compound, case, theory, remark, mean bond length ⟨r⟩ of the stretching bonds [Å], bond-parallel Cartesian force constant k_∥ between the two bonded atoms [eV/Å²], relative contribution of the named vibration to the band [%]
OH-terminated α-cristobalite SiO2(101) with 4.9 single Si-OH groups per nm², "band of the symmetric N-C stretch of CH3 bonded to N (mixed with the rock of CH3 bonded to N; 3 modes per cell) at the reacting site after the step B-O-H* + Hf(NMe2)4 → B-O-Hf(NMe2)3* + HNMe2 (earlier: BCl3 binds at O-H and loses Cl as HCl, then H2O replaces the grafted group's Cl with OH, releasing HCl (twice)), cell area 1.6 nm²", r²SCAN+rVV10, the product may have lower forms, 1.451, 20.1, 67